Computed values

We ran transition-state theory on PBE0-D3(BJ) on the gas-phase reaction Ta(NtBu)Et3 → Ta(NtBu)HEt2 + C2H4 (remark: not checked against measurements; the saddle lies below the separated products) and found that its log10 of the high-pressure-limit unimolecular rate constant k∞ in s⁻¹ at 200 °C is -1.8, its log10 of the high-pressure-limit unimolecular rate constant k∞ in s⁻¹ at 300 °C is 0.8 and its log10 of the high-pressure-limit unimolecular rate constant k∞ in s⁻¹ at 400 °C is 2.6.
When one Pd atom on a free-standing graphene monolayer with a divacancy and 4 substitutional O at its rim is calculated with HSE06+rVV10 on r2SCAN+rVV10 geometries (remark: the same calculation in r2SCAN+rVV10 missed its lab check), the adsorption energy at the most stable site, relative to the isolated atom (positive = bound) is 1.34 eV, the ETS − E_free atom for penetration through the sheet is 1.18 eV, the energy of the lowest-energy site referenced to the adatom on the pristine sheet is -0.15 eV and the ETS for penetration vs. adatom on the pristine sheet is 2.37 eV.
When SiH3Cl adsorbed on Si-terminated ZrSi2(021) (axes c < a < b) is calculated with optB88-vdW//rev-vdW-DF2 (remark: the same calculation in rev-vdW-DF2 missed its lab check on binding energies), the harmonic-oscillator adsorption free energy at 10 Pa, 200 °C is 0.64 eV, the harmonic-oscillator adsorption free energy at 10 Pa, 300 °C is 0.87 eV and the harmonic-oscillator adsorption free energy at 10 Pa, 400 °C is 1.10 eV.
We ran PBE0-D3(BJ)//ωB97X-D3(BJ) on gaseous SiBr3 (name: tribromosilyl radical) and found that its first adiabatic ionization energy is 7.68 eV.
When the aqueous H2O2 etch step on an oxidized Hf nitride surface (cluster Hf(OH)3-NH2, Hf-N bond broken, O-O bond kept) (3 further explicit waters, etchant at 1 mol/L, a path on which the metal first binds the new group) is calculated with ωB97M-V/C-PCM//B3LYP-D4 (remark: this method missed its lab check; the change with temperature is unreliable; the metal has fewer neighbors than in many solids, so may react far more easily than its film; the metal may hold too few waters; ωB97M-V's barriers on metals are below measured ones), the log10 of the Eyring rate constant per bond (s⁻¹) at 80 °C and 1 M etchant is 4.5.
When the recoil ejection of HfF from the surface of initially bare monoclinic HfO2(-111), then modified (O replaced by 2 F: 5.3 per nm²) (kick along the outward normal to the group HfF as a whole, which has 3 Hf-O and 4 Hf-F bonds to the surface and whose Hf lies 1.86 Å below the highest atom, 1.31 nm² cell at 0 K, one trajectory after a recoil of 20.54 eV) is calculated with r2SCAN molecular dynamics (remark: may be off, as the trajectory didn't conserve energy well), the local moment μ(HfF) (within atomic spheres, t = 113.55 fs) is 0.00 Bohr magnetons, the local moment μ(HfF) (within atomic spheres, t = 142.77 fs) is 0.00 Bohr magnetons, the local moment μ(HfF) (within atomic spheres, t = 171.8 fs) is 0.00 Bohr magnetons, the local moment μ(HfF) (within atomic spheres, t = 198.38 fs) is 0.00 Bohr magnetons and the local moment μ(HfF) (within atomic spheres, t = 234.59 fs) is 0.00 Bohr magnetons.
We ran RPBE ΔSCF on r2SCAN+rVV10 geometries on an F atom (in F3S; bonded to S; one of 3 alike) of reacted SF6 (split into F3S (on Ni) and 3 × F (on Al)) on clean (110)-oriented NiAl surface (coverage 1.08 per nm²) (remark: not checked against measurements; other products may be lower) and found that its F 1s core-electron binding energy shift (ΔCEBE) relative to F bound to S in an isolated SF6 molecule once the adsorbate-free substrate's work function is added is -3.81 eV.
When a stack of monoclinic HfO2(001) between TiN(111) electrodes (interface 1) is calculated with LAK (remark: one small model of the interface; the same calculation in HSE06 failed its lab check on electron barriers), the p-type Schottky barrier height (Fermi level to oxide VBM) is 4.22 eV.
When O-deficient site (V_O) with 2 Cl added, close to the a-HfO2/a-In2O3 interface (0.6 Å into the amorphous In2O3 from interface 1) is calculated with r2SCAN (remark: one site in one model; includes a wider rearrangement of the stack; not checked against measurements), the binding energy of 2 Cl relative to free atoms (positive = bound), in charge state +1 before and after is 3.55 eV and the binding energy of 2 Cl relative to free atoms (positive = bound), in charge state 0 before and after is 4.36 eV.
When tetrakis(dimethylamido)zirconium adsorbed on a full inhibitor layer of (dimethylamino)trimethylsilane (bound by SiMe3(NMe2) + H* → SiC3H9* + C2H7N; 3.0 per nm²), less one molecule per cell, on hydroxylated monoclinic ZrO2(-111) with 4.5 bridging OH nm⁻² (1.33 nm² cell, gas at 10 Pa) is calculated with transition-state theory on rev-vdW-DF2//r2SCAN+rVV10 (remark: not checked against measurements; with estimated vibrations), the log10 θ_mol,eq (fractional, non-reactive) at 250 °C is -12.9.
We ran scalar-relativistic r2SCAN on the isolated neutral In–Sn diatomic system (lowest electronic state found) and found that its relative energy E_rel of the second-lowest vs. the lowest electronic configuration found at 0.35 Å is 0.17 eV, its relative energy E_rel of the second-lowest vs. the lowest electronic configuration found at 0.4 Å is 0.40 eV, its relative energy E_rel of the second-lowest vs. the lowest electronic configuration found at 0.45 Å is 0.22 eV, its relative energy E_rel of the second-lowest vs. the lowest electronic configuration found at 0.5 Å is 0.82 eV, its relative energy E_rel of the second-lowest vs. the lowest electronic configuration found at 0.6 Å is 0.75 eV and its relative energy E_rel of the second-lowest vs. the lowest electronic configuration found at 0.7 Å is 0.29 eV.
We ran r2SCAN-D4/SMD//B3LYP-D4 with no outer waters on the aqueous conversion of [Zr(OH)2(H2O)6]²⁺ (dodecahedral, singlet) to [Zr(OH)2(H2O)4]²⁺ (octahedral, singlet) (balanced by liquid water) (remark: not checked against measurements) and found that its standard Gibbs free energy change at 25 °C is -4.3 kJ mol⁻¹.
When an O atom (bonded to 2 In and 2 Zn; 3.53 Å from the defect) at interstitial H (charge +1; as a hydroxyl; nearest metals In at 2.6 Å, Ga at 2.7 Å, Zn at 2.7 Å, Zn at 2.8 Å and Ga at 3.0 Å) in amorphous-phase InGaZnO4 is calculated with HSE06 on r2SCAN geometries (remark: such values missed their lab check; a learned potential made the glass), the NQCC C_Q for ¹⁷O is 1.94 MHz.
When mixed H/I-terminated Si(100)-(2×1), made from the one-H-per-dimer-atom surface by replacing 5.1 H per nm² with I (1.18 nm² cell) is calculated with RPBE//r2SCAN+rVV10 (remark: r2SCAN+rVV10 missed its lab check on level shifts), the vacuum level shift relative to the unmodified surface, referenced to the electrostatic potential deep in the slab is 0.44 eV.
We ran r2SCAN on r2SCAN+rVV10 geometries on intact adsorbed TiCl4 on clean Rh(111) surface (coverage 1.01 per nm²) and found that its adsorbate-modified work function is 4.94 eV.
When the gas-phase reaction GaMe2(NHMe) → GaHMe2 + HN=CH2 is calculated with transition-state theory on r2SCAN-D4//PBE0-D3(BJ) (remark: not checked against measurements; the saddle lies below the separated products), the log10 of the high-pressure-limit unimolecular rate constant k∞ in s⁻¹ at 200 °C is -3.9, the log10 of the high-pressure-limit unimolecular rate constant k∞ in s⁻¹ at 300 °C is -1.0 and the log10 of the high-pressure-limit unimolecular rate constant k∞ in s⁻¹ at 400 °C is 1.1.